Calculated properties

r2SCAN meta-GGA predicts that LiGeNO [Pmmn, #59] has a calculated E_gap of 2.56 eV.